According to DFT (PBEsol), Li9Ge4 (P63/mmc) (+3.38% shear strain between [1-100] and [11-20]) has a density of states within about 0.4 eV of the Fermi energy of 0.203 states/eV per atom.

According to DFT (PBEsol), AlIn2N3 (No. 15) has a mean atomic volume of 11.3 Å³/atom.

According to DFT (r2SCAN), MoO6W (No. 123) has a mean atomic volume of 13.6 Å³/atom.

At the DFT (PBE) level, half-Heusler HfNiSi (remark: without LO-TO splitting) shows a highest optical phonon frequency at Γ of 297 1/cm.

According to mBJ, NbO5Ta (No. 11) has a computed bandgap of 2.95 eV.

According to PBE+SOC, a sheet of YCl (-1.2% biaxial strain in its plane) has a density of states within about 0.2 eV of the Fermi energy of 1.452 states/eV per atom.

According to PBE+D3(BJ), Ga4In4SSe7 (No. 156) has a formation energy of -0.51 eV atom⁻¹.

At the PBEsol+D3(BJ) level, GaInS2 (No. 160) shows a harmonic mean of the directional hole effective masses of 0.268 m_e, a Hill shear modulus of 24.74 GPa, a modulus of elasticity (Hill average) of 61.77 GPa, an elastic stiffness c11 of 96.57 GPa and an elastic stiffness c12 of 30.93 GPa.

According to SevenNet-0 (machine-learned potential), GeNi4Si3 (No. 6) has a Hill shear modulus of 35.47 GPa and a modulus of elasticity (Hill average) of 98.95 GPa.

At the PET-OMat-S (machine-learned potential) level, CGe3 (No. 115) (+2.4% shear strain between [100] and [001]) shows an E(ε) − E(0) of 2.164 meV per atom and a σ_shear of 1.687 GPa.

According to EAM (force field), MoW (No. 65) (-3.6% biaxial strain in the (001) plane, other dimensions held) has a lowest Γ-point phonon frequency excluding acoustic modes (imaginary reported as negative) of 152.7 1/cm.

According to DFT (r2SCAN), GeHf2O8Zr (No. 10) (-1% biaxial strain in the (001) plane) has a mean atomic volume of 11.7 Å³/atom.

According to DFT (LDA), MnO7Sb2Zn (No. 5) (+1.6% uniaxial strain along [010]) has a net magnetization of 0.45 μ_B/atom.

According to r²SCAN+rVV10, AlAs4B3 (No. 44) (at 3 GPa) (remark: doubtful: the average over energy may be far from the value at the Fermi level itself, and can even change the other way) has a density of states within about 0.4 eV of the Fermi energy of 0.139 states/eV per atom.

At the DFT (r2SCAN) level, InN3Sc2 (No. 123) (+4.5% uniaxial strain along [001]) shows a lowest Γ-point phonon frequency excluding acoustic modes (imaginary reported as negative) of 91.37 1/cm.

According to DFT (LDA), Mg2ZrSiO6 (Pmm2) (remark: doubtful) has a harmonic mean of the directional hole effective masses of 1.562 m_e.